DFT results

Formula, Functional, Remark, Result
Ir(111)/Sr-ended SrHfO3(010) interface, r2SCAN+rVV10, this method failed a lab check: a work of adhesion's change between two substrates, ideal work of separation 1.04 J m⁻²; work of adhesion (capped at twice the metal surface energy) 1.04 J m⁻²; wetting angle 130 deg
"film of Fm-3m PtSn2(110) on Fm-3m Cu(110), fit 3", r2SCAN+rVV10, -, ideal work of separation 2.26 J m⁻²; shortest distance across the interface 2.60 Å; contact potential difference -0.206 eV
"P4/mmm NbRu(101) on Fm-3m Th(111), fit 3", r2SCAN+rVV10, -, ideal work of separation 3.69 J m⁻²; shortest distance across the interface 2.62 Å; contact potential difference 0.619 eV
film of Fm-3m SrSe(100) on F-43m AlSb(100), r2SCAN+rVV10, -, ideal work of separation 0.715 J m⁻²; shortest distance across the interface 2.53 Å; interface dipole potential step ΔV -2.11 eV
film of Im-3m Mo(110) on P6_3/mmc Tc(10-10), r2SCAN+rVV10, -, ideal work of separation 5.43 J m⁻²; shortest distance across the interface 2.40 Å; contact potential difference 0.147 eV
Fm-3m Au(111) on Pnnm FeP2(001), r2SCAN+rVV10, this method failed a lab check: work of separation, ideal work of separation 2.17 J m⁻²
film of F-43m AlAs(110) on Immm LiC(101), r2SCAN+rVV10, -, ideal work of separation 0.797 J m⁻²; shortest distance across the interface 1.98 Å; interface dipole potential step ΔV 1.44 eV
film of P312 SrGeTeO6(11-20) on F-43m GaAs(100), r2SCAN+rVV10, -, ideal work of separation 1.37 J m⁻²; shortest distance across the interface 1.82 Å; interface dipole potential step ΔV 0.836 eV
P42/mnm CrO2(110) on Fm-3m LaBi(100), r2SCAN+rVV10, -, ideal work of separation 2.62 J m⁻²; shortest distance across the interface 2.10 Å; contact potential difference 2.18 eV
P6/mmm NdGa2(0001) on C2/m Lu2Si2O7(010), r2SCAN+rVV10, this method failed a lab check: work of separation, ideal work of separation 1.28 J m⁻²
film of Pnma LaCrO3(100) on Pnma NdScO3(100), r2SCAN+rVV10, -, ideal work of separation 3.31 J m⁻²; shortest distance across the interface 1.99 Å; interface dipole potential step ΔV 0.139 eV
film of Pbca HfO2(010) on P-3m1 La2O3(01-11), r2SCAN+rVV10, -, ideal work of separation 2.01 J m⁻²; shortest distance across the interface 1.99 Å; interface dipole potential step ΔV 1.96 eV
film of I4/mmm Ba2HfS4(001) on Pnna GeAsSe(001), r2SCAN+rVV10, -, ideal work of separation 0.359 J m⁻²; shortest distance across the interface 3.31 Å; interface dipole potential step ΔV -0.382 eV
two-layer TaRuS4, r2SCAN+rVV10, this method failed a lab check: work of separation, W_sep 0.374 J m⁻²
"film of Imma SiB3(010) on Fd-3m Ge(100), fit 2", r2SCAN+rVV10, -, ideal work of separation 1.98 J m⁻²; shortest distance across the interface 2.03 Å; interface dipole potential step ΔV 0.630 eV
film of P4_2/mnm RuO2(110) on I4/mmm Sr3Ti2O7(001), r2SCAN+rVV10, this method failed a lab check: work of separation, ideal work of separation 1.06 J m⁻²
film of Cmcm SnSe(010) on P6_3mc CdSe(10-10), r2SCAN+rVV10, -, ideal work of separation 0.348 J m⁻²; shortest distance across the interface 2.99 Å; interface dipole potential step ΔV -0.502 eV
film of I4_1/amd WB(001) on R3m MoS2(0001), r2SCAN+rVV10, this method failed a lab check: work of separation, ideal work of separation 0.810 J m⁻²
film of I-42d CuBS2(101) on Pnma CaTiO3(100), r2SCAN+rVV10, -, ideal work of separation 1.06 J m⁻²; shortest distance across the interface 1.33 Å; interface dipole potential step ΔV 1.55 eV
film of P6_3/mmc PtSn(10-11) on R-3m Bi(0001), r2SCAN+rVV10, -, ideal work of separation 1.39 J m⁻²; shortest distance across the interface 2.73 Å; contact potential difference 0.765 eV
film of Pm-3n Nb3Au(100) on Pnma Cs2S(100), r2SCAN+rVV10, this method failed a lab check: work of separation, ideal work of separation 1.08 J m⁻²
film of P3m1 CuScS2(11-20) on I-42d CuAlS2(110), r2SCAN+rVV10, -, ideal work of separation 0.614 J m⁻²; shortest distance across the interface 2.24 Å; interface dipole potential step ΔV -0.637 eV
film of Pmc2_1 AlInN2(100) [wurtzite (11-20)] on R-3m LiCoO2(10-14), r2SCAN+rVV10, -, ideal work of separation 2.18 J m⁻²; shortest distance across the interface 1.86 Å; interface dipole potential step ΔV 0.981 eV
film of P6_3mc GaN(11-20) on I4_1/amd BaCu2O2(100), r2SCAN+rVV10, -, ideal work of separation 1.77 J m⁻²; shortest distance across the interface 1.87 Å; interface dipole potential step ΔV 2.32 eV